Relaxed structures from a DFT study of HfCp(NMe2)3 adsorbed on amorphous SiO2 with 4.1 OH per nm²

They can include metastable forms and reference structures, such as a clean host or a free molecule. Learned potentials proposed many of the starting structures, and made any amorphous part.

A slab (C11H35HfN3O60Si29), relaxed in r2SCAN+rVV10 with the first 34 atoms held:
139
Lattice="12.0481 0 0 -0.1842 12.0409 0 0 0 35" pbc="T T F"
H 6.495 8.504 5
H 1.397 2.37 5.221
H 5.891 4.253 5.189
H 11.44 11.547 5.236
O 0.269 11.591 5.618
O 0.771 2.226 5.933
O 8.161 3.645 6.092
H 10.633 4.226 6.212
Si 6.606 3.958 6.436
Si 6.571 8.685 6.449
Si 0.771 0.764 6.654
O 7.192 10.182 6.744
H 2.94 4.14 6.884
Si 9.444 3.98 7.027
O 5.941 2.668 7.147
O 7.549 7.546 7.092
O 5.076 8.57 7.086
O 2.237 0.405 7.21
O 6.488 5.182 7.481
O 9.145 0.083 7.704
O 11.695 0.874 7.784
O 9.067 5.368 7.81
O 3.884 10.753 7.875
O 9.703 2.679 7.951
Si 7.654 6.183 7.968
Si 7.948 10.878 8
Si 3.326 0.06 8.346
Si 10.2 1.178 8.301
Si 4.285 9.267 8.312
O 8.806 9.659 8.647
O 2.967 8.441 8.835
O 6.863 11.426 9.101
O 5.329 9.28 9.562
O 2.308 11.819 9.685
Si 3.017 4.299 8.326
O 3.029 5.893 8.463
O 4.473 1.16 8.66
Si 5.365 2.513 8.668
O 4.378 3.739 8.994
O 1.793 3.6 9.128
O 7.315 6.418 9.534
Si 2.849 7.022 9.573
O 6.528 2.616 9.808
O 10.349 1.096 9.903
Si 9.187 9.465 10.215
O 1.399 6.799 10.257
O 11.714 3.28 10.528
O 10.671 10.002 10.489
Si 1.279 3.326 10.64
O 4.128 7.036 10.587
O 8.997 7.953 10.709
Si 7.106 11.494 10.706
O 9.038 3.179 10.789
Si 10.449 2.364 10.916
Si 4.969 8.399 10.914
O 7.981 0.858 11.03
Si 7.607 2.428 11.008
Si 7.661 7.064 10.97
Si 1.997 0.293 11.128
O 8.161 10.348 11.109
O 1.94 1.928 11.184
O 0.32 11.8 11.365
O 6.41 7.981 11.5
O 1.66 4.59 11.61
Si 1.144 6.143 11.727
O 5.868 11.364 11.743
Si 11.424 10.575 11.794
O 3.999 9.273 11.864
O 7.951 6.014 12.152
O 11.696 6.21 12.316
O 0.246 9.334 12.341
O 2.75 11.634 12.262
O 10.746 1.827 12.407
O 7.106 2.74 12.515
H 3.675 3.898 12.601
O 1.97 7.184 12.69
O 10.361 11.213 12.869
Si 3.364 10.289 12.951
H 4.421 2.502 13.398
Si 1.161 8.45 13.352
H 7.943 10.282 13.386
Si 5.949 11.293 13.394
Si 10.309 0.69 13.459
H 1.214 2.801 13.574
C 4.025 3.513 13.563
Si 8.33 6.377 13.712
O 9.715 7.233 13.696
O 8.767 0.979 13.815
Si 7.396 1.873 13.884
H 4.845 4.146 13.907
Si 11.199 6.565 13.872
O 2.28 9.5 13.874
O 7.103 10.244 13.86
O 4.545 10.732 13.948
O 6.253 0.732 14.012
H 2.344 1.512 14.088
H 6.988 8.13 14.167
C 1.935 2.502 14.341
O 7.132 7.207 14.417
O 0.156 7.778 14.422
N 2.974 3.488 14.557
O 8.6 5.017 14.559
O 11.251 0.846 14.781
H 9.594 4.951 14.768
O 11.17 5.304 14.811
H 4.194 6.759 14.754
H 7.742 3.709 15.031
H 2.568 6.147 15.042
H 11.459 0.026 15.233
O 7.315 2.826 15.165
H 1.326 2.368 15.252
C 3.455 6.562 15.541
H 0.245 4.925 15.88
H 3.16 7.523 15.985
H 4.172 1.203 16.205
H 5.922 6.432 16.419
Hf 2.854 3.988 16.484
N 3.977 5.643 16.549
H 11.746 2.767 16.611
N 0.691 4.627 16.806
C 3.9 1.836 17.038
C 5.167 6.181 17.172
H 1.257 6.617 17.242
H 5.72 3.079 17.286
C 11.762 3.623 17.285
H 10.762 4.065 17.288
H 1.815 1.206 17.513
C 4.724 2.828 17.622
C 2.661 1.845 17.724
C 0.621 5.835 17.657
H 11.641 6.206 17.692
H 4.939 7.102 17.728
H 5.599 5.462 17.867
H -0.034 3.292 18.293
C 2.728 2.829 18.744
C 4.001 3.431 18.683
H 0.955 5.603 18.67
H 4.348 4.233 19.315
H 1.947 3.069 19.45

A slab (C11H35HfN3O60Si29), relaxed in r2SCAN+rVV10 with the first 34 atoms held:
139
Lattice="12.0481 0 0 -0.1842 12.0409 0 0 0 35" pbc="T T F"
H 6.495 8.504 5
H 1.397 2.37 5.221
H 5.891 4.253 5.189
H 11.44 11.547 5.236
O 0.269 11.591 5.618
O 0.771 2.226 5.933
O 8.161 3.645 6.092
H 10.633 4.226 6.212
Si 6.606 3.958 6.436
Si 6.571 8.685 6.449
Si 0.771 0.764 6.654
O 7.192 10.182 6.744
H 2.94 4.14 6.884
Si 9.444 3.98 7.027
O 5.941 2.668 7.147
O 7.549 7.546 7.092
O 5.076 8.57 7.086
O 2.237 0.405 7.21
O 6.488 5.182 7.481
O 9.145 0.083 7.704
O 11.695 0.874 7.784
O 9.067 5.368 7.81
O 3.884 10.753 7.875
O 9.703 2.679 7.951
Si 7.654 6.183 7.968
Si 7.948 10.878 8
Si 3.326 0.06 8.346
Si 10.2 1.178 8.301
Si 4.285 9.267 8.312
O 8.806 9.659 8.647
O 2.967 8.441 8.835
O 6.863 11.426 9.101
O 5.329 9.28 9.562
O 2.308 11.819 9.685
Si 3.018 4.299 8.326
O 3.034 5.894 8.462
O 4.474 1.16 8.66
Si 5.365 2.512 8.668
O 4.378 3.738 8.994
O 1.792 3.604 9.129
O 7.312 6.417 9.533
Si 2.849 7.022 9.572
O 6.528 2.615 9.808
O 10.344 1.093 9.903
Si 9.185 9.462 10.215
O 1.399 6.797 10.254
O 11.713 3.274 10.526
O 10.67 9.992 10.492
Si 1.277 3.324 10.639
O 4.127 7.036 10.588
O 8.992 7.95 10.708
Si 7.105 11.493 10.706
O 9.037 3.177 10.79
Si 10.447 2.361 10.917
Si 4.967 8.4 10.914
O 7.978 0.858 11.033
Si 7.606 2.428 11.009
Si 7.657 7.062 10.97
Si 1.992 0.292 11.127
O 8.161 10.347 11.109
O 1.941 1.927 11.181
O 0.311 11.804 11.351
O 6.407 7.981 11.501
O 1.654 4.589 11.611
Si 1.141 6.143 11.724
O 5.865 11.361 11.741
Si 11.424 10.575 11.792
O 3.995 9.274 11.862
O 7.945 6.012 12.153
O 11.69 6.215 12.308
O 0.259 9.345 12.341
O 2.733 11.626 12.266
O 10.743 1.825 12.408
O 7.104 2.741 12.515
H 3.661 3.853 12.586
O 1.966 7.18 12.689
O 10.36 11.21 12.868
Si 3.358 10.285 12.953
H 4.37 2.432 13.373
Si 1.161 8.448 13.354
H 7.937 10.278 13.384
Si 5.945 11.292 13.392
Si 10.305 0.686 13.459
H 1.165 2.794 13.549
C 3.996 3.45 13.546
Si 8.323 6.376 13.713
O 9.709 7.233 13.693
O 8.763 0.975 13.814
Si 7.393 1.872 13.883
H 4.827 4.061 13.901
Si 11.193 6.564 13.865
O 2.285 9.49 13.882
O 7.097 10.241 13.859
O 4.54 10.735 13.946
O 6.25 0.731 14.009
H 2.267 1.48 14.06
H 6.982 8.129 14.171
C 1.881 2.477 14.314
O 7.126 7.205 14.419
O 0.149 7.777 14.418
N 2.939 3.442 14.534
O 8.595 5.017 14.561
O 11.243 0.839 14.783
H 9.591 4.951 14.763
O 11.163 5.299 14.798
H 4.174 6.691 14.758
H 7.74 3.707 15.032
H 2.541 6.1 15.055
H 11.444 0.018 15.237
H 1.269 2.354 15.225
O 7.314 2.823 15.165
C 3.439 6.497 15.549
H 0.224 4.892 15.872
H 3.162 7.458 16.005
H 4.126 1.129 16.141
H 5.912 6.319 16.405
Hf 2.816 3.917 16.466
N 3.956 5.561 16.545
H 11.693 2.732 16.577
N 0.661 4.578 16.797
C 3.853 1.748 16.984
C 5.159 6.075 17.163
H 5.676 2.98 17.264
C 11.718 3.58 17.261
H 10.724 4.035 17.268
H 1.257 6.551 17.267
H 1.762 1.118 17.436
C 4.677 2.728 17.59
C 2.61 1.749 17.663
C 0.602 5.775 17.663
H 11.628 6.164 17.691
H 4.95 6.997 17.724
H 5.584 5.346 17.851
H 11.963 3.235 18.265
C 2.675 2.715 18.702
C 3.95 3.314 18.657
H 0.919 5.523 18.677
H 4.297 4.105 19.305
H 1.892 2.945 19.408

A slab (H12O60Si29), relaxed in r2SCAN+rVV10 with the first 34 atoms held:
101
Lattice="12.0481 0 0 -0.1842 12.0409 0 0 0 28" pbc="T T F"
H 6.495 8.504 5
H 1.397 2.37 5.221
H 5.891 4.253 5.189
H 11.44 11.547 5.236
O 0.269 11.591 5.618
O 0.771 2.226 5.933
O 8.161 3.645 6.092
H 10.633 4.226 6.212
Si 6.606 3.958 6.436
Si 6.571 8.685 6.449
Si 0.771 0.764 6.654
O 7.192 10.182 6.744
H 2.94 4.14 6.884
Si 9.444 3.98 7.027
O 5.941 2.668 7.147
O 7.549 7.546 7.092
O 5.076 8.57 7.086
O 2.237 0.405 7.21
O 6.488 5.182 7.481
O 9.145 0.083 7.704
O 11.695 0.874 7.784
O 9.067 5.368 7.81
O 3.884 10.753 7.875
O 9.703 2.679 7.951
Si 7.654 6.183 7.968
Si 7.948 10.878 8
Si 3.326 0.06 8.346
Si 10.2 1.178 8.301
Si 4.285 9.267 8.312
O 8.806 9.659 8.647
O 2.967 8.441 8.835
O 6.863 11.426 9.101
O 5.329 9.28 9.562
O 2.308 11.819 9.685
Si 3.021 4.287 8.324
O 3.027 5.884 8.451
O 4.471 1.162 8.659
Si 5.364 2.512 8.662
O 4.388 3.745 8.991
O 1.814 3.563 9.13
O 7.336 6.411 9.543
Si 2.857 7.015 9.557
O 6.541 2.622 9.78
O 10.361 1.102 9.902
O 1.402 6.778 10.239
Si 9.172 9.491 10.224
O 10.645 10.04 10.52
O 11.754 3.275 10.551
O 4.13 7.029 10.575
O 9.056 3.203 10.718
Si 1.323 3.292 10.653
O 9.014 7.969 10.703
Si 7.089 11.51 10.711
Si 10.459 2.382 10.898
Si 4.973 8.39 10.914
O 7.978 0.875 11.025
Si 7.631 2.45 10.964
Si 7.689 7.075 10.969
Si 1.99 0.267 11.136
O 8.123 10.347 11.107
O 1.963 1.901 11.218
O 0.304 11.801 11.362
O 6.41 7.949 11.505
O 1.76 4.561 11.597
Si 1.181 6.087 11.69
O 5.832 11.41 11.734
Si 11.394 10.603 11.832
O 4.014 9.242 11.891
O 8.046 6.054 12.17
O 11.716 6.04 12.278
O 2.712 11.57 12.258
O 10.673 1.875 12.407
O 0.18 9.334 12.386
O 7.153 2.82 12.464
O 1.918 7.153 12.688
O 10.357 11.269 12.906
Si 3.336 10.248 12.968
Si 1.096 8.414 13.356
Si 5.875 11.416 13.39
Si 10.284 0.737 13.483
Si 8.377 6.503 13.703
O 8.713 0.963 13.817
Si 7.397 1.946 13.832
H 7.61 8.706 13.813
O 6.175 0.882 13.942
Si 11.444 6.211 13.897
O 8.347 8.089 13.944
O 2.253 9.429 13.873
O 7.068 10.45 13.93
O 4.509 10.766 13.94
H 7.962 10.809 13.883
O 9.871 6.061 14.129
O 0.057 7.653 14.362
O 7.307 5.679 14.638
O 0.082 5.005 14.741
O 11.212 0.858 14.799
H 7.368 3.899 14.893
H 0.981 5.13 15.05
O 7.469 2.947 15.077
H 11.239 1.704 15.252
H 7.168 6.048 15.513
